With r2SCAN, we obtain for CeHoEr2N4 (space group P2/m) a magnetic moment per Ce site, Ho and Er 4f moments excluded of 0.46 Bohr magnetons.